Simulation summary

LaYNi10 (space group Pmmm, No. 47) | DFT-r2SCAN | average energy of a set of vacancies 1.26 eV
DyHg2Sn (space group P4/mmm, No. 123) | DFT-r2SCAN | average energy of a set of vacancies 0.71 eV
Y2ZnSi3 (space group Imm2, No. 44) | DFT-r2SCAN | average energy of a set of vacancies 1.02 eV
Hf3Ni2Si3 (space group Cmcm, No. 63) | DFT (LDA) | average energy of a set of vacancies 2.40 eV
Ti2NbPd (space group Fm-3m, No. 225) | DFT-r2SCAN | average energy of a set of vacancies 1.28 eV
CoOs (space group Pmma) | DFT-r2SCAN | average energy of a set of vacancies 2.15 eV
Tc2Fe7 (space group P-3m1, No. 164) | DFT-r2SCAN | average energy of a set of vacancies 1.78 eV
Hf2CoAl8 (space group P4/mmm) | DFT-r2SCAN | average energy of a set of vacancies 0.97 eV
YAu2Si2 (space group I4/mmm, No. 139) | DFT-r2SCAN | average energy of a set of vacancies 0.66 eV
LaIr6Si4 (space group P-6m2, No. 187) | DFT-r2SCAN | average energy of a set of vacancies 1.65 eV
Fe4CoSi (space group P3m1, No. 156) | DFT-r2SCAN | average energy of a set of vacancies 1.26 eV
Sr3Ni4Zn4 (space group I-43m, No. 217) | DFT-r2SCAN | average energy of a set of vacancies 1.06 eV
DyFe2Al (space group P-3m1) | DFT-r2SCAN | average energy of a set of vacancies 1.65 eV
Ca2Al7 (space group R-3m, No. 166) | DFT (LDA) | average energy of a set of vacancies 0.56 eV
Fe3Co (space group P4/mmm, No. 123) | DFT-r2SCAN | average energy of a set of vacancies 2.21 eV
Sc3PdSi3 (space group Pnma, No. 62) | DFT-r2SCAN | average energy of a set of vacancies 1.89 eV
SrBi2 (space group Cmcm, No. 63) | r²SCAN+rVV10 | average energy of a set of vacancies 0.74 eV
B2 FeCo | DFT-r2SCAN | average energy of a set of vacancies 2.02 eV
Cu8Si (space group I4/mmm, No. 139) | DFT-r2SCAN | average energy of a set of vacancies 0.82 eV
ZrVTc2 (space group Fm-3m) | DFT-r2SCAN | average energy of a set of vacancies 1.82 eV
NiAl5 (space group I4/mcm, No. 140) | DFT-r2SCAN | average energy of a set of vacancies 0.78 eV
Mn5Co3 (space group Cmmm) | DFT-r2SCAN | average energy of a set of vacancies 2.10 eV
Ti2CuSi2 (space group C2/m, No. 12) | DFT-r2SCAN | average energy of a set of vacancies 1.62 eV
Mg2Si (space group Pnma) | DFT-r2SCAN | average energy of a set of vacancies 1.20 eV